{"compound": "GaB5N4P2", "space_group": "Amm2", "system": "at 4.5 GPa", "method": "PBE+D3(BJ)", "V/N [Å³/atom]": 10.6}
{"compound": "GaSb", "space_group": "P4/mmm", "method": "PET-MAD-S 1.6 (machine-learned potential)", "remark": "doubtful: it relaxed to a cell whose proportions differ from the given one's by over 8%", "E_form [eV atom⁻¹]": 0.26, "measured": "GaSb (F-43m): formation enthalpy -41.8 kJ/mol, or -0.217 eV/atom (298 K)"}
{"compound": "Fe3CoNi8", "space_group": "Pmmm", "system": "-2.25% biaxial strain in the (100) plane", "method": "MACE-MPA-0 (machine-learned potential)", "V/N [Å³/atom]": 10.9}
{"compound": "Pb2LaNbO6", "space_group": "C2/m", "method": "PBEsol", "theoretical band-gap energy [eV]": 1.94}